1. InBi (space group P4/nmm), +2% uniaxial strain along [110]: PBEsol (remark: doubtful: the k-mesh, or the interpolation on it, may be too coarse) mean density of states in a window of roughly ±0.2 eV centred on E_F 0.294 states/eV per atom, mean Fermi velocity ⟨v_F⟩ 6.483 10⁵ m/s